First-principles data

[TASK] interstitial O near the interface of SiO2 on 4H-SiC(1-100), 0.0 Å into the 4H-SiC from interface 2, bonded to 1 C + 1 Si at charge +1, bonded to 2 Si at charge -2 (remark: one site in one model; a metastable level in HSE06; its rebonding leaves an atom further out short of a bond; the defect moves or rebonds away from this site; its depth differs with its charge; the same calculation in HSE06 missed its lab check): transition level above valence band of 4H-SiC (-1/-2) = 2.80 eV